crystal  space group  case  theory  result  experimental value
Mn2NiO8  P-3, trigonal  nanosheet, 2L  HISS  magnetization M 0.18 μB per atom  -
NaCl-type gallium nitride(110)  -  7.5 Å thick film  HSE12  electron affinity (EA) 4.65 eV  GaN (P63mc): electron affinity = 4.07 eV
ordered Sc0.625Al0.375N  P4mm, tetragonal  neutral scandium monovacancy (site 3 of 4), 32-atom supercell  RS-DDH  computed largest Eg near the Fermi energy 0.729 eV; computed ε(lowest unoccupied) − ε(highest occupied) 0.000 eV  -
Cu4Si4Zr3  C2/m, monoclinic  hafnium on the zirconium site (12-fold site), on 1 of 9 sublattice sites  PBEsol  substitution energy E_sub 0.27 eV  -
Pd12V  Im-3, cubic  platinum on the palladium site, Pt doping level: 8.33%  HSE06  N(E) within ~0.4 eV of EF 0.804 states/eV per atom  -
Ca2Ga2Al5  P4/mmm  neutral Ga-on-Al antisite (10-fold site), 36-atom cell, from the pure elements  LDA  E_form -0.09 eV  -
Cu4PdTa  F-43m, cubic  silver on the palladium site, on 1 of 4 sublattice sites  PBEsol  N(E) within ~0.4 eV of EF 0.447 states/eV per atom  -
CoFe4Pt3  P-1, triclinic  -  PBEsol  N(E) within ~0.4 eV of EF 0.958 states/eV per atom; spin polarisation of the electronic states near the Fermi level -26.17 %; maximum atom-resolved spin moment 2.845 μ_B  -
PdGaO2  R-3m  (11-20) surface, 5.9 Å film  vdW-DF3-opt2  computed Eg (direct) 0.239 eV  -
VPtB  Cmcm  (001) surface, 7.3 Å film  SevenNet-0 (machine-learned potential)  γ_surf 2.47 J/m²  -
Al8As2P3Sb3  Cm, monoclinic  silicon on the arsenic site (site 1 of 2), on 1 of 4 sublattice sites  r2SCAN  unit cell dimension a 27.07 Å; cell parameter along the b axis 4.043 Å; cell parameter along the c axis 7.115 Å; average distance from the dopant site to its 4 nearest neighbors 2.423 Å; change in cell volume per atom -0.069 %  -
FePTa4  P4/mcc, tetragonal  tungsten on the tantalum site, on 1 of 16 sublattice sites  HSE06  substitution energy E_sub 0.60 eV  -
N6TaTi5  C2/m, monoclinic  -  r2SCAN  minimum interatomic distance 2.101 Å  -
ordered CdS0.25Se0.75  P3m1, trigonal  neutral sulfur monovacancy (site 2 of 2), 48-atom supercell  PBE0  computed largest Eg near the Fermi energy 2.145 eV; computed ε(lowest unoccupied) − ε(highest occupied) 2.145 eV  -
InAl4As3Sb2  Cm  neutral In-on-As antisite (site 2 of 3), 30-atom cell  HLE16  maximum atom-resolved spin moment 0.372 μ_B  -
Cu4Si4YZr  P4/mmm, tetragonal  iron on the copper site, Fe doping level: 25%  PBEsol  unit cell dimension a 3.819 Å; cell parameter along the c axis 9.918 Å; average distance from the dopant site to its 4 nearest neighbors 2.290 Å; change in cell volume per atom -1.021 %  -